Computed values

Ca2MnAlSe5 (space group Cmc2_1, #36) by r2SCAN → electric field gradient V_zz at Mn 0.98 ×10²¹ V/m², asymmetry parameter of the electric field gradient at Mn 0.01, Mn quadrupolar coupling constant C_Q (absolute value) 7.79 MHz, maximum manganese nuclear quadrupole resonance (NQR) frequency 2.34 MHz, electric field gradient V_zz at Al -1.36 ×10²¹ V/m², asymmetry parameter of the electric field gradient at Al 0.48
RbAgZrSeS2 (space group P2_1/m, #11) by r²SCAN+rVV10 → electric field gradient V_zz at Zr -4.09 ×10²¹ V/m², asymmetry parameter of the electric field gradient at Zr 0.95, Zr quadrupolar coupling constant C_Q (absolute value) 17.4 MHz, maximum zirconium nuclear quadrupole resonance (NQR) frequency 4.64 MHz, electric field gradient V_zz at Se 16.2 ×10²¹ V/m², asymmetry parameter of the electric field gradient at Se 0.20
Mg2HgZnS4 (space group I-42m, #121) by r2SCAN → electric field gradient V_zz at Mg 0.151 ×10²¹ V/m², asymmetry parameter of the electric field gradient at Mg 0.00, Mg quadrupolar coupling constant C_Q (absolute value) 0.728 MHz, maximum magnesium nuclear quadrupole resonance (NQR) frequency 0.218 MHz, electric field gradient V_zz at Zn -0.77 ×10²¹ V/m², asymmetry parameter of the electric field gradient at Zn 0.00
Cs2SnS3 (space group C2/m, #12) by r²SCAN+rVV10 → electric field gradient V_zz at Sn -14.6 ×10²¹ V/m², asymmetry parameter of the electric field gradient at Sn 0.89
LiCaSbCl6 (space group P-31c) by r²SCAN+rVV10 → electric field gradient V_zz at Li -0.023 ×10²¹ V/m², asymmetry parameter of the electric field gradient at Li 0.00, Li quadrupolar coupling constant C_Q (absolute value) 0.022 MHz, maximum lithium nuclear quadrupole resonance (NQR) frequency 0.011 MHz, electric field gradient V_zz at Ca 0.48 ×10²¹ V/m², asymmetry parameter of the electric field gradient at Ca 0.00
La3P2S (space group Immm, #71) by r²SCAN+rVV10 → electric field gradient V_zz at P -0.28 ×10²¹ V/m², asymmetry parameter of the electric field gradient at P 0.95, electric field gradient V_zz at S 0.50 ×10²¹ V/m², asymmetry parameter of the electric field gradient at S 0.45, S quadrupolar coupling constant C_Q (absolute value) 0.841 MHz, maximum sulfur nuclear quadrupole resonance (NQR) frequency 0.435 MHz
BaGe2As2 (space group P4_2mc, #105) by r²SCAN+rVV10 → electric field gradient V_zz at As -21.0 ×10²¹ V/m², asymmetry parameter of the electric field gradient at As 0.49, As quadrupolar coupling constant C_Q (absolute value) 158 MHz, maximum arsenic nuclear quadrupole resonance (NQR) frequency 81.9 MHz
CaNiAs (space group P-6m2, #187) by r2SCAN → electric field gradient V_zz at Ca -1.04 ×10²¹ V/m², asymmetry parameter of the electric field gradient at Ca 0.00, Ca quadrupolar coupling constant C_Q (absolute value) 1.03 MHz, maximum calcium nuclear quadrupole resonance (NQR) frequency 0.220 MHz, electric field gradient V_zz at Ni 1.86 ×10²¹ V/m², asymmetry parameter of the electric field gradient at Ni 0.00
bismuth telluride iodide (BiTeI) (space group P3m1, #156) by r²SCAN+rVV10 → electric field gradient V_zz at Bi 4.75 ×10²¹ V/m², asymmetry parameter of the electric field gradient at Bi 0.00, Bi quadrupolar coupling constant C_Q (absolute value) 48.5 MHz, maximum bismuth nuclear quadrupole resonance (NQR) frequency 8.09 MHz, electric field gradient V_zz at Te -6.53 ×10²¹ V/m², asymmetry parameter of the electric field gradient at Te 0.00
CdCoFeF6 (space group P4_2nm, #102) by r²SCAN+U → electric field gradient V_zz at Fe 18.3 ×10²¹ V/m², asymmetry parameter of the electric field gradient at Fe 0.25
V12ZnSn3 (space group Pmmm) by r2SCAN → electric field gradient V_zz at Zn -1.30 ×10²¹ V/m², asymmetry parameter of the electric field gradient at Zn 0.77, Zn quadrupolar coupling constant C_Q (absolute value) 3.83 MHz, maximum zinc nuclear quadrupole resonance (NQR) frequency 1.05 MHz
MgCr2O2(PO4)2 (space group Fddd, #70) by r²SCAN+U → electric field gradient V_zz at Mg 2.28 ×10²¹ V/m², asymmetry parameter of the electric field gradient at Mg 0.17, Mg quadrupolar coupling constant C_Q (absolute value) 11.0 MHz, maximum magnesium nuclear quadrupole resonance (NQR) frequency 3.27 MHz, electric field gradient V_zz at Cr -11.0 ×10²¹ V/m², asymmetry parameter of the electric field gradient at Cr 0.27